Computed values

compound  symmetry  method  remark  energy of mixing ΔE_mix (reference states: Sr₂SiF₈ and Sr₂GeF₈, both in space group C2/m) [meV/atom]
ordered Sr₂Si₀.₅Ge₀.₅F₈  C2/m, monoclinic  PBEsol+D3  doubtful: it includes the strain energy of another functional's geometry  1.890